formula & system & functional & remark & result \\
\hline
OH-terminated amorphous SiO2 (4.1 OH nm⁻²) & reaction Mo(MeCp)(CO)2(NO) → Mo(MeCp)(CO)(NO)* + CO (Mo(MeCp)(CO)2(NO) = dicarbonyl(methylcyclopentadienyl)(nitrosyl)molybdenum) at a full inhibitor layer of (dimethylamino)trimethylsilane (bound by SiMe3(NMe2) + H* → SiC3H9* + C2H7N; 2.8 per nm²), less one molecule per cell,, cell footprint 1.45 nm², gas pressure set to 10 Pa & transition-state theory on rev-vdW-DF2//r2SCAN+rVV10 & not checked against measurements; an unconfirmed saddle; one patch of a glass that a learned potential made; the slab has a lower form; with estimated vibrations & log10(k/s⁻¹) from the adsorbed state at 250 °C -5.7 \\
amorphous Al2O3 with 7.2 OH per nm² & reaction O-H* + GaCl3 → O-GaCl2* + HCl, 1.11 nm² cell, gas at 10 Pa & transition-state theory on ωB97M-V//r2SCAN+rVV10 & r2SCAN+rVV10 missed its lab check on sticking probabilities; includes a surface proton's move; one patch of a glass that a learned potential made; other bonds change too; the saddle covers only part of the step; the slab has a lower form & log10(k/s⁻¹) from the adsorbed state at 250 °C -0.5 \\
OH-terminated amorphous HfO2 (6.7 OH nm⁻²) & reaction [C6H6N]* + InMe3 → Me* + [C6H6N]InMe2 (InMe3 = trimethylindium) at a full inhibitor layer of aniline (bound by aniline + OH* → C6H6N* + H2O; 4.2 per nm²), cell footprint 1.19 nm², gas pressure set to 10 Pa & transition-state theory on optB88-vdW//r2SCAN+rVV10 & not checked against measurements; one patch of a glass that a learned potential made; with estimated vibrations & log10(k/s⁻¹) from the adsorbed state at 250 °C -7.2 \\
Si(100)-(2×1), with one OH and one H on each dimer, and every OH on the same side of the row & reaction Si-H* + MoCl5 → Si-MoCl4* + HCl, 1.18 nm² cell, gas at 10 Pa & transition-state theory on optB88-vdW//r2SCAN+rVV10 & r2SCAN+rVV10 missed its lab check on sticking probabilities; a lower path may exist; a lower, reacted state exists; includes a surface proton's move; with estimated vibrations & log10(k/s⁻¹) from the adsorbed state at 250 °C 0.2 \\
bare W(110) & reaction [C4H7O]* + Mo(cht)(CO)3 → [C4H7O]Mo(cht)(CO)2* + CO (Mo(cht)(CO)3 = tricarbonyl(cycloheptatriene)molybdenum) at a full inhibitor layer of butanal (bound by butanal → C4H7O* + ½ H2; 4.0 per nm²), 1.48 nm² cell, gas at 10 Pa & transition-state theory on optB88-vdW//r2SCAN+rVV10 & not checked against measurements; a spectator ligand has slipped on or left its metal; an unconfirmed saddle; the top may be a constrained point on the way into the layer; with estimated vibrations & log10(k/s⁻¹) from the adsorbed state at 250 °C -12.6 \\
pristine Cu(111) & reaction Ru(tmm)(CO)3 → Ru(tmm)(CO)2* + CO* (Ru(tmm)(CO)3 = tricarbonyl(trimethylenemethane)ruthenium) at a full inhibitor layer of 1,3-dimethylimidazol-2-ylidene (bound by IMe → C5H7N2* + ½ H2; 3.4 per nm²), less one molecule per cell,, cell footprint 1.48 nm², gas pressure set to 10 Pa & transition-state theory on optB88-vdW//r2SCAN+rVV10 & not checked against measurements; the inhibitors move aside, over an unknown barrier; with estimated vibrations & log10(k/s⁻¹) from the adsorbed state at 250 °C -1.6; log10 of the reverse rate constant in s⁻¹ at 250 °C 5.3; log10 of the forward turnover frequency in s⁻¹ at 250 °C, neglecting the reverse reaction -9.6 \\
pristine Ru(0001) & reaction [C4H7O2]* + Ru(tmm)(CO)3 → [C4H7O2]Ru(tmm)(CO)2* + CO (Ru(tmm)(CO)3 = tricarbonyl(trimethylenemethane)ruthenium) at a full inhibitor layer of butanoic acid (bound by nPrCOOH → C4H7O2* + ½ H2; 6.3 per nm²), less one molecule per cell,, cell footprint 1.57 nm², gas pressure set to 10 Pa & transition-state theory on optB88-vdW//r2SCAN+rVV10 & not checked against measurements; from a constrained structure, not a true saddle; with estimated vibrations & log10(k/s⁻¹) from the adsorbed state at 250 °C -37.0 \\
bare TiN(100) & reaction [C12H28NSi]* + Ru(EtCp)2 → EtCp* + [C12H28NSi]Ru(EtCp)* (Ru(EtCp)2 = bis(ethylcyclopentadienyl)ruthenium) at a full inhibitor layer of (dimethylamino)dimethyl(octyl)silane (bound by SiMe2(nOct)(NMe2) → SiC12H28N* + ½ H2; 1.1 per nm²), less one molecule per cell,, 1.78 nm² cell, gas at 10 Pa & transition-state theory on optB88-vdW//r2SCAN+rVV10 & not checked against measurements; from a constrained structure, not a true saddle; its electronic state is in doubt; with estimated vibrations & log10(k/s⁻¹) from the adsorbed state at 250 °C -35.1 \\